{"formula": "WTiMo₂Te₈", "sg": "P1", "case": "neutral vacant Te site (site 2 of 8), 24-atom cell, from the pure elements", "xc": "r²SCAN", "remark": "doubtful: it includes the strain energy of another functional's geometry", "E_form [eV]": 1.4}
{"formula": "Li3ClI2", "sg": "Imm2", "xc": "vdW-DF-cx", "direction-averaged hole mass m_h (harmonic mean) [m0]": 1.095}
{"formula": "Ta₂NbP₃", "case": "(101̄0)-cut slab, about 10 Å thick ({11-20} on the underlying hexagonal axes), with Ti for the outermost Ta", "xc": "optB88-vdW", "work function φ [eV]": 4.2}
{"formula": "MgTaRu₂", "sg": "Fm3̄m", "xc": "LDA+SOC", "N(E) within ~0.4 eV of E_F [states/eV per atom]": 0.703}
{"formula": "CoVO4", "sg": "C2/m", "case": "(100) surface, 5.5 Å film", "xc": "PBEsol", "calculated min. direct gap [eV]": 0.360}
{"formula": "SmRh₂Ge₂", "sg": "I4/mmm", "case": "(1 0 0) surface, 4.1 Å film", "xc": "HSE06", "net spin moment [μB/atom]": 1.2}
{"formula": "MnPt₄Pd₃", "sg": "I4/mmm", "case": "neutral Pt on the Mn site, 32-atom cell, from the pure elements", "xc": "PET-OMat-S (machine-learned potential)", "E_form [eV]": 1.2}
{"formula": "HfV₂MoO₁₀", "sg": "Pmn2₁", "case": "Nb at the vanadium position (site 2 of 2), 1 in 4", "xc": "PBEsol", "ΔE_sub [eV]": -0.5}